r2SCAN+rVV10 run on GeH4 adsorbed on the clean, buckled-dimer Ge(100)-p(2×2) surface, coverage 0.78 per nm², intact (remark: at best metastable, as a reacted form is lower in r2SCAN+rVV10) finished: shortest bond length between an H atom of the adsorbate and an Ge atom of the surface = 1.96 Å, largest Ge-H bond length change upon adsorption = 0.070 Å